LAK on r2SCAN geometries run on non-crystalline In-Ga oxide of metal composition In:Ga = 3:1, O atom (bonded to 1 In and 2 Ga; 2.87 Å from the defect) at interstitial H (charge -1; as H on metal; nearest metals In at 1.8 Å, In at 2.0 Å, Ga at 2.4 Å, In at 2.9 Å and In at 3.5 Å) (remark: such values missed their lab check; a learned potential made the glass; usually not the lowest form at this charge; includes a lasting rearrangement of the glass) finished: ¹⁷O quadrupolar coupling constant C_Q = 4.12 MHz
RPBE//rev-vdW-DF2 run on cyclo[C(CHC)CHCHCHCH]_ads → cyclo[C(CHC)CCHCHCH]_ads + H_ads at the ruthenium (0001) surface finished: activation energy from the adsorbed reactant = 1.31 eV
RPBE//rev-vdW-DF2 run on reaction TaCp(CO)* → Ta(Cp)* + CO* on Si-terminated TaSi2(10-12) (remark: this method puts whole depositions too far uphill; the surface itself rearranges) finished: reaction energy relative to isolated adsorbed species, without coadsorbate interactions = -0.78 eV
ωB97M-V//ωB97X-D3(BJ) run on gas-phase dissociation AlH2(SiMe3)⁺ → AlH2 + SiMe3⁺ (remark: not checked against measurements) finished: ΔE of dissociation at 0 K = 1.09 eV
r2SCAN on HSE06 geometries run on beta-Si3N4, Ge dopant on a Si site neighboring a vacant N site, charge -2, spin 1/2, on the N site with 3 Si at a mean 1.74 Å, about Cs symmetry, nucleus: Si with 3 N at 1.75 to 1.80 Å and 1 Ge at 2.43 Å, 2.43 Å from the atom with the most spin, mean of 2 alike finished: N↑ − N↓ in the atom's Voronoi cell = 0.120 electrons
HSE06 (relaxed in HSE06) run on interstitial O in amorphous InGaZnO4 of low density (5.53 g/cm³), at a site where it rests at charge 0 as a peroxide ion, with O bonded to In at 2.29 Å, In at 2.29 Å, and O bonded to In at 2.12 Å, In at 2.22 Å, In at 2.31 Å (remark: a learned potential made the glass; not checked against measurements, and a related check on crystals missed; one site in one model) finished: effective Hubbard correlation energy U of the defect = -0.35 eV
HSE06 hybrid DFT run on beta-Ga2O3 [C2/m], As on O's site, charge 0, spin 1/2, on the O site with 3 Ga at a mean 1.91 Å, about Cs symmetry, nucleus: Ga with 6 O at 1.94 to 2.09 Å, 4.46 Å from the atom with the most spin, mean of 2 alike (remark: this charge is never the stable one) finished: e²qQ/h for ⁶⁹Ga = 11.3 MHz, η = 0.14, N↑ − N↓ in the atom's Voronoi cell = 0.004 electrons, spin-up minus spin-down s occupation in the atom's PAW sphere = 0.001 electrons, local p-channel spin population (PAW-sphere projection) = 0.002 electrons, d-projected spin magnetization within the atom's PAW sphere = 0.001 electrons
PBE0-D3(BJ)//ωB97X-D3(BJ) run on gas-phase dissociative electron attachment e⁻ + GaH3(OMe2) → GaH2(OMe2)⁻ (as loosely held pieces) + H (remark: not checked against measurements) finished: 0 K thermochemical threshold energy = 2.52 eV
B3LYP-D4/C-PCM run on OH⁻-induced Si–Si bond breaking in water at a Si(OH)2-Si edge position of the H-passivated Si10 cage mimicking Si(100), 3 further explicit waters, etchant at 1 mol/L, associative path (remark: this method missed its lab check) finished: free energy difference at 25 °C between the two points that fix the ωB97M-V barrier (upper minus lower) = 74.8 kJ mol⁻¹
PBEsol on r2SCAN geometries run on cubic GaN [F-43m], coherent twin interface on the (111) plane, a rotation twin (remark: not checked against measurements) finished: planar fault energy = -23.9 mJ/m²
CCSD(T)//ωB97X-D3(BJ) run on the gas-phase dissociative electron attachment e⁻ + YBr2 → YBr⁻ + Br (remark: not checked against measurements) finished: 0 K thermochemical threshold energy = 3.51 eV
a mean-field microkinetic model on RPBE//rev-vdW-DF2 (worse than guessing on published processes) run on thermal ALD of TiSi2 on Si-terminated C49-TiSi2(021) (axes a < c < b) from Ti(N(CH3)2)4, then SiH3Cl, doses: 10 Pa for 2 s then 100 Pa for 10 s, with 5 s purges (remark: this model missed its lab check; the model has no sink for the precursor's carbon, so any that stays limits growth; saturation is unsure, as dense layers rebuild the surface; no growth of TiSi2; that may be false, as this functional puts deposition too far uphill; not yet steady) finished: net Si growth per cycle at 400 °C = 0.013 atoms/nm², net Ti growth per cycle at 400 °C = 0.00 atoms/nm²
r2SCAN+rVV10 run on Si(110) covered with hydrogen except at the reacting site, band of the bend of SiH bonded to Si (mixed with the bend of SiH bonded to three Si; one mode per cell) at the reacting site after the step SiH3* → SiH* + H2(g) (at two bonded surface atoms (Si-SiH3 and Si-H)), 1.3 nm² cell (remark: not checked against measurements; this method's intensities are noisy on Si and Ge, and weak ones by twofold or more; the product may have lower forms) finished: IR intensity per cell with the field normal to the surface = 0.3 km/mol
r2SCAN+rVV10 run on H-terminated Ge(001)-(2×1), band of the antisymmetric Ge-H stretch of GeH2 bonded to two Ge (2 modes per cell) at the reacting site before the step H* + H* → H2(g) (with both atoms from the first of two neighbouring top atoms that aren't dimerised (GeH-H and GeH-H); each site atom also has an outer H), 2.6 nm² cell (remark: not checked against measurements; this method's intensities are noisy on Si and Ge, and weak ones by twofold or more) finished: IR intensity per cell with the field normal to the surface = 23 km/mol
r2SCAN meta-GGA run on Hf on In's site with added H near the interface of amorphous Al2O3 on bixbyite In2O3(001), 3.7 Å into the bixbyite In2O3 from interface 1 (remark: one site in one model; this method missed its lab check) finished: d(O-H), q = +2 = 0.982 Å, harmonic O-H stretch frequency at charge +2 = 3382 cm⁻¹, anharmonic O-H stretch wavenumber, charge state +2 = 3121 cm⁻¹, harmonic ω(O-D) at charge state +2 = 2462 cm⁻¹, anharmonic O-D LVM wavenumber, q = +2 = 2324 cm⁻¹
ωB97M-V/SMD//B3LYP-D4 run on the aqueous cleavage of the Ge-O bond of Ge(OH)3-OSi(OH)3 (a cluster model of SiGe's oxide) by H3PO4, 3 further explicit waters, etchant at 1 mol/L, associative path (remark: this method missed its lab check) finished: relative electronic energy of the pre-reactive complex (separated reactants set to zero) = -76.0 kJ mol⁻¹, ΔE‡_el (separated reactants → TS1, Ge-O bond formation) = -56.2 kJ mol⁻¹, ΔE_elec of the first intermediate (adduct) vs. separated reactants = -62.5 kJ mol⁻¹, electronic energy change from the isolated reactants to transition state 2 (hydrogen transfer) = -30.1 kJ mol⁻¹, ΔE_elec of INT2 (adduct) vs. separated reactants = -46.5 kJ mol⁻¹, electronic energy of the third transition state (Ge–O bond breaking) with respect to the separated reactants = -44.2 kJ mol⁻¹
HSE06 hybrid DFT run on a vacancy of Te in free-standing monolayer GaTe (remark: such sites, shapes and spins missed their lab check) finished: total magnetic moment (spin only) in charge state +2 = 0.0 μ_B, total magnetic moment (spin only) in charge state +1 = 1 μ_B, total magnetic moment (spin only) in charge state 0 = 0.0 μ_B, total magnetic moment (spin only) in charge state -1 = 1 μ_B, total magnetic moment (spin only) in charge state -2 = 0.0 μ_B
r2SCAN meta-GGA run on rocksalt-structured Al0.75Sc0.25N with substitutional In at a cation fraction of 12.5%, stress-free, one quasi-random Al30Sc12In6N48 cell (remark: not checked against measurements) finished: a-axis lattice parameter = 4.264 Å
LC-ωPBE-D3(BJ)/SMD//B3LYP-D4 run on the aqueous cleavage of the Ge-O bond of GeH(GeH3)2-OH (a cluster model of germanium) by HF, 3 further explicit waters, etchant at 1 mol/L, associative path (remark: this method missed its lab check; the change with temperature is unreliable) finished: log10 of the Eyring rate constant per bond (s⁻¹) at 80 °C and 1 M etchant = 1.8
B3LYP-D4/C-PCM run on the first intermediate in the aqueous cleavage of the Si-Si bond of Si(SiH3)F2-SiH3 (a cluster model of silicon) by NH3, 3 further explicit waters, etchant at 1 mol/L, associative path; at this point: adduct finished: Si–Si distance to the leaving group = 2.400 Å
HSE06-D3//r2SCAN+rVV10 run on AlN(0001) with NH2 on three of every four top Al atoms and NH3 on the fourth, with adsorbed N2O, coverage 1.00 per nm², intact (remark: not checked against measurements; the slab has an unscreened polarization field) finished: E_ads (negative for stable adsorption) = -0.20 eV
r2SCAN with HSE06 band edges run on alpha-TeO2 [P41212], B on Te's site, with the pure elements as reservoirs (remark: not checked against measurements) finished: midgap formation energy = -2.55 eV, lowest-formation-energy charge state at midgap = -1 e
PW6B95-D3(BJ)//ωB97X-D3(BJ) run on bimolecular gas-phase insertion step SiCl2 + HfF4 → Hf(SiCl2F)F3 (remark: the same calculation in ωB97M-V missed its lab check on transition metals' reaction enthalpies) finished: ΔrH(298 K) = -59.8 kJ mol⁻¹
ωB97M-V without VV10//ωB97X-D3(BJ) run on gaseous Se(NHMe)2, name: bis(methylamido)selenium (remark: not checked against measurements) finished: mean static electronic polarizability ⟨α⟩ = 10.9 Å3
r2SCAN+rVV10 run on amorphous Sc2O3 (remark: a learned potential made the glass) finished: calculated band gap measured between the tail-state edges = 4.34 eV
transition-state theory on r2SCAN+rVV10 run on amorphous SiO2 surface with an OH density of 4.1 nm⁻², reaction O-[C3H9Si]* + CoCp2 → O-Co(C5H5)* + [C3H9Si]C5H5 (CoCp2 = bis(cyclopentadienyl)cobalt) at a full inhibitor layer of (dimethylamino)trimethylsilane (bound by SiMe3(NMe2) + H* → SiC3H9* + C2H7N; 2.8 per nm²), 1.45 nm² cell, gas at 10 Pa (remark: not checked against measurements; from a constrained structure, not a true saddle; one patch of a glass that a learned potential made; the slab has a lower form; with estimated vibrations) finished: log10(A / s⁻¹) for the reaction from the adsorbed state at 250 °C = 11.2, log k (base 10, k in s⁻¹) for the surface reaction from the adsorbed state at 250 °C = -22.5
RPBE//rev-vdW-DF2 run on I* + H2O* → OH* + HI* on Si-terminated NbSi2(10-12) (remark: not checked against measurements) finished: reaction energy relative to isolated adsorbed species, without coadsorbate interactions = 0.59 eV
PBEsol on r2SCAN+rVV10 geometries run on m-ZrO2 (-111) slab in vacuum (P21/c, 3 cation layers), with 4 × (O replaced by 2 F) on each face per 44 Å² cell (remark: not checked against measurements) finished: surface formation energy (mean of both faces, relative to the crystal and free HF and H2O at 0 K) = -1.03 J/m², relative energy ΔE with the bulk m-phase (P21/c) and isolated HF and H2O at 0 K as reference states = -473.5 meV per cation, energy of the exchange reaction between the bare film and HF, evolving H2O, per O replaced by 2 F (negative if exothermic) = -1.461 eV, absolute difference in E_vac between the top and bottom surfaces = 0.00 eV
ωB97M-V//ωB97X-D3(BJ) run on gaseous SnOI2, name: diiodooxotin (remark: not checked against measurements; spin-contaminated; probably a little low, as the bonds to iodine come out too short) finished: vertical photodetachment energy of the anion = 3.81 eV
DFT (PBEsol) run on wz-AlN:Ca,Zr with 4.17% Ca and 4.17% Zr as percentages of all cation sites, stress-free, one quasi-random Al44Ca2Zr2N48 cell (remark: the same calculation in r2SCAN+rVV10 missed its lab check) finished: ε∞ perpendicular to c = 4.81, εzz^∞ (z ∥ c) = 5.06
LAK + Landauer transport run on aluminum at the Σ5 [001](210) symmetrical tilt grain boundary in fcc rhodium, substituting for Rh, 6.19 solute atoms per nm² (remark: the same calculation in r2SCAN missed its lab check on pure metals' clean boundaries; may not be converged) finished: RA_doped − RA_clean = 0.453 fΩ m², resistance-area product = 0.755 fΩ m², average probability of electron reflection = 64.2 %, area-normalised Landauer conductance, G/A = 0.8500 ×10¹⁵ S/m²
PBEsol on rescaled r2SCAN geometries run on tetragonal CuAl2 [I4/mcm], N interstitial defect, most stable site, N next to 4 Al, N taken from NH3 with release of H2 (remark: not checked against measurements) finished: solution energy without ZPE correction = -0.06 eV, solution energy with zero-point vibrational energy (ZPVE) evaluated at the r2SCAN level = -0.46 eV